Computed values

At the HSE level, the Si_Al defect in AlSb (aluminium antimonide) in F4̄3m (net charge +1 e) shows a radial distance R of the 4 nearest Sb atoms from Si of 2.61 Å and a Si–Sb bond-stretching force constant (4 nearest Sb neighbours) of 5.6 eV/Å².

According to ωB97M-V//ωB97X-D3(BJ), the gas-phase dissociative ionization e⁻ + Zn(OH)(dmap) → Zn(OH)⁺ + dmap + 2 e⁻ (dmap: 1-dimethylamino-2-propoxo) (remark: not checked against measurements) has a minimum energy thermochemically required for the reaction at 0 K of 12.88 eV.